Calculations on Co₁₁Pb₄Si (space group Pm3̄m, cubic) with LDA (remark: doubtful: the cell and its end members may not have kept one structure) yield an E_mix (ref. Co₁₁Si₅ and Co₁₁Pb₅, both Pm3̄m) of 45.00 meV per atom.